DFT results

crystal & symmetry & case & theory & remark & phonon thermal conductivity degradation (T = 300 K) [%] & additional thermal resistivity at room temperature [m K/kW] \\
\hline
zincblende aluminum monophosphide & - & Bᵢ, defect charge +1, concentration 1e20 cm⁻³, carrier-phonon scattering not included & HSE06 (partly with r2SCAN force constants) + T-matrix and Boltzmann transport & the same calculation in r2SCAN missed its lab check on dopants that give free carriers; the defect's scattering is probably a little low; from a small supercell, whose images affect the defect strongly & 55 & 12 \\
beta-Ga2O3 & C2/m & Pb on Ga's site, octahedral Ga site, charge +1, no free-carrier scattering, 1e20 defects/cm³, averaged over directions & PBEsol (partly with r2SCAN force constants) + T-matrix and Boltzmann transport & the same calculation in r2SCAN missed its lab check on dopants that give free carriers; the defect's scattering is probably a little low; probably a little high, from the phonon mesh & 24 & 19 \\